Task: estimate the r2SCAN+rVV10 result for BiMnSe3 in P21/m.
Answer: net magnetic moment μ 0.80 μB/atom

Task: estimate the r2SCAN meta-GGA result for Ti₂CrIr₂AgAl₂ in P4̄m2, #115.
Answer: ε″ (interband, 3 eV) 17 and ε″ (interband, 5 eV) 12

Task: estimate the r2SCAN meta-GGA result for MnIr₅Ga₄ in P4/mmm, #123.
Answer: shortest Ir–Ga bond length 2.57 Å and shortest Mn–Ir bond length 2.66 Å

Q: What does r2SCAN meta-GGA give for MnP-type PdSi in Pnma?
A: The ε″ (interband, 3 eV) is 15 and the ε″ (interband, 5 eV) is 9.6.

Task: estimate the HSE06 hybrid DFT result for Cs₂Zn₃GeP₄ in C222, #21.
Answer: computed bandgap 0.73 eV

Q: What does r2SCAN shifted to the HSE06 gap give for CaMn₂As₂ in I4/mmm, #139?
A: The computed offset of the absorption onset above the band gap is 0.59 eV, the direct absorption edge (α = 10 μm⁻¹) is 1.44 eV, the α at 589 nm (direct transitions only) is 21 per μm and the η_max of an ideal 0.5 μm thick solar cell (direct transitions only) is 13.8 %.

Task: estimate the HSE06 hybrid DFT result for BaSnGe in P3m1.
Answer: computed Eg^dir 0.13 eV and computed Eg^SOC 0.00 eV

Task: estimate the r2SCAN meta-GGA result for ScPd₇Si₂ in I4/mmm, #139.
Answer: mean Bader basin volume V_Bader of Sc 10.0 Å3, mean Bader basin volume V_Bader of Pd 17.7 Å3 and mean Bader basin volume V_Bader of Si 10.2 Å3

Task: estimate the r2SCAN meta-GGA result for PrGa2Al2 in I4/mmm.
Answer: ε″ (interband, 0.5 eV) 44, ε″ (interband, 0.75 eV) 32, ε″ (interband, 1 eV) 32, ε″ (interband, 1.25 eV) 40, ε″ (interband, 1.5 eV) 32 and ε″ (interband, 2 eV) 26

Task: estimate the r2SCAN meta-GGA result for SrPdPt3B in P6/mmm.
Answer: DOS at the Fermi level (SOC included) 0.37 per eV per atom

Q: What does HSE06 hybrid DFT give for Ni₈RuS₈ in Fm3̄m, #225?
A: The computed bandgap is 0.00 eV.

Task: estimate the r2SCAN meta-GGA result for Sr3Ag2Al7 in R-3m.
Answer: silver 4d occupation number per atom 9.8, centroid of the occupied Ag 4d PDOS (EF = 0) -5.56 eV, aluminum 3p occupation number per atom 2.5 and centroid of the occupied Al 3p PDOS (EF = 0) -2.66 eV